| Crystal | Space group | Theory | Lowest zone-center optical phonon frequency (negative if imaginary) [cm^-1] |
|---|---|---|---|
| tetragonal AgSn<sub>4</sub>Se<sub>5</sub> | I4/m | PET-OMAD-S (machine-learned potential) | 23.56 |
| monoclinic vanadyl molybdate | Cm | MACE-MPA-0 (machine-learned potential) | 66.07 |
| tetragonal Sc<sub>3</sub>PdGa<sub>2</sub> | P4/mmm | DFT (PBEsol) | 90.10 |
| Sc5RuAl4 | P4/mmm | SevenNet-0 (machine-learned potential) | 58.56 |
| tetragonal Y<sub>3</sub>ScIn<sub>4</sub> | P4/mmm | MACE-MPA-0 (machine-learned potential) | 49.16 |
| orthorhombic Au<sub>5</sub>Cu<sub>6</sub>Zn | Immm | PET-OMAD-S (machine-learned potential) | 61.44 |
| Co2PtTe6 | P-31m | PET-OMat-S (machine-learned potential) | 74.46 |
| rhombohedral ordered CdS<sub>0.6</sub>Te<sub>0.4</sub> | R3m | Stillinger-Weber (force field) | 38.72 |
| monoclinic TlNi<sub>3</sub>O<sub>6</sub> | C2/m | DFT (PBEsol) | 35.80 |
| AgCu7 | P4/mmm | EAM (force field) | 63.33 |
| orthorhombic Cd<sub>4</sub>HgSSe<sub>4</sub> | Imm2 | DFT (PBEsol) | 25.55 |
| tetragonal Pd<sub>2</sub>AgCu<sub>3</sub> | P4/mmm | PET-OMat-S (machine-learned potential) | 97.85 |